Calculated properties

gaseous FeCl2(CO)2, name: dicarbonyldichloroiron; G0W0@ωB97X-D3(BJ)//ωB97X-D3(BJ) (remark: not checked against measurements); E_B of occupied level 19 (numbered from the HOMO, degenerate levels grouped) 18.1 eV; E_B of occupied level 20 (numbered from the HOMO, degenerate levels grouped) 20.9 eV; E_B of occupied level 21 (numbered from the HOMO, degenerate levels grouped) 24.0 eV; E_B of occupied level 22 (numbered from the HOMO, degenerate levels grouped) 37.2 eV
gaseous Mo(EtCp)(NO), name: (ethylcyclopentadienyl)(nitrosyl)molybdenum; G0W0@ωB97X-D3(BJ)//ωB97X-D3(BJ) (remark: not checked against measurements; a ground state's spin is unsure); E_B of occupied level 19 (numbered from the HOMO, degenerate levels grouped) 15.1 eV; E_B of occupied level 20 (numbered from the HOMO, degenerate levels grouped) 15.4 eV; E_B of occupied level 21 (numbered from the HOMO, degenerate levels grouped) 15.4 eV; E_B of occupied level 22 (numbered from the HOMO, degenerate levels grouped) 17.0 eV; E_B of occupied level 23 (numbered from the HOMO, degenerate levels grouped) 18.0 eV; E_B of occupied level 24 (numbered from the HOMO, degenerate levels grouped) 18.3 eV
gaseous MoCl2(PMe3), name: dichloro(trimethylphosphine)molybdenum; G0W0@ωB97X-D3(BJ)//ωB97X-D3(BJ) (remark: not checked against measurements); E_B of occupied level 19 (numbered from the HOMO, degenerate levels grouped) 23.0 eV; E_B of occupied level 20 (numbered from the HOMO, degenerate levels grouped) 23.3 eV; E_B of occupied level 21 (numbered from the HOMO, degenerate levels grouped) 23.4 eV; E_B of occupied level 22 (numbered from the HOMO, degenerate levels grouped) 25.3 eV
gaseous Ni(CO)3(PMe3), name: tricarbonyl(trimethylphosphine)nickel; G0W0@ωB97X-D3(BJ)//ωB97X-D3(BJ) (remark: not checked against measurements); E_B of occupied level 19 (numbered from the HOMO, degenerate levels grouped) 24.7 eV; E_B of occupied level 20 (numbered from the HOMO, degenerate levels grouped) 34.3 eV
gaseous CoCp(SMe2), name: (cyclopentadienyl)(dimethyl sulfide)cobalt; G0W0@ωB97X-D3(BJ)//ωB97X-D3(BJ) (remark: not checked against measurements); E_B of occupied level 19 (numbered from the HOMO, degenerate levels grouped) 14.9 eV; E_B of occupied level 20 (numbered from the HOMO, degenerate levels grouped) 15.2 eV; E_B of occupied level 21 (numbered from the HOMO, degenerate levels grouped) 15.9 eV; E_B of occupied level 22 (numbered from the HOMO, degenerate levels grouped) 16.7 eV; E_B of occupied level 23 (numbered from the HOMO, degenerate levels grouped) 17.2 eV; E_B of occupied level 24 (numbered from the HOMO, degenerate levels grouped) 20.3 eV
gaseous CoF(CO)2, name: dicarbonylfluorocobalt; G0W0@ωB97X-D3(BJ)//ωB97X-D3(BJ) (remark: not checked against measurements); E_B of occupied level 19 (numbered from the HOMO, degenerate levels grouped) 17.3 eV; E_B of occupied level 20 (numbered from the HOMO, degenerate levels grouped) 20.0 eV; E_B of occupied level 21 (numbered from the HOMO, degenerate levels grouped) 20.2 eV; E_B of occupied level 22 (numbered from the HOMO, degenerate levels grouped) 33.2 eV; E_B of occupied level 23 (numbered from the HOMO, degenerate levels grouped) 36.1 eV
gaseous CuCp(OH), name: (cyclopentadienyl)(hydroxo)copper; G0W0@ωB97X-D3(BJ)//ωB97X-D3(BJ) (remark: not checked against measurements); E_B of occupied level 19 (numbered from the HOMO, degenerate levels grouped) 14.2 eV; E_B of occupied level 20 (numbered from the HOMO, degenerate levels grouped) 15.4 eV; E_B of occupied level 21 (numbered from the HOMO, degenerate levels grouped) 17.9 eV; E_B of occupied level 22 (numbered from the HOMO, degenerate levels grouped) 18.4 eV; E_B of occupied level 23 (numbered from the HOMO, degenerate levels grouped) 22.9 eV; E_B of occupied level 24 (numbered from the HOMO, degenerate levels grouped) 27.5 eV
gaseous VCl3(OSiMe3), name: trichloro(trimethylsiloxo)vanadium; G0W0@ωB97X-D3(BJ)//ωB97X-D3(BJ) (remark: not checked against measurements); E_B of occupied level 19 (numbered from the HOMO, degenerate levels grouped) 15.1 eV; E_B of occupied level 20 (numbered from the HOMO, degenerate levels grouped) 17.3 eV; E_B of occupied level 21 (numbered from the HOMO, degenerate levels grouped) 22.6 eV; E_B of occupied level 22 (numbered from the HOMO, degenerate levels grouped) 23.5 eV; E_B of occupied level 23 (numbered from the HOMO, degenerate levels grouped) 24.7 eV; E_B of occupied level 24 (numbered from the HOMO, degenerate levels grouped) 30.3 eV